Compound & Space group & Case & Functional & Average nearest-neighbor distance [Å] & Distance between the top and bottom atomic planes of the slab [Å] & Minimum nearest-neighbour distance [Å] \\
\hline
CoFe5(010) surface & #65 & 12.0 Å thick & PBEsol & 2.406 & 9.891 & 2.393 \\
WNb(100) surface & #65 & 9.7 Å thick & PBE & 2.719 & 8.037 & 2.649 \\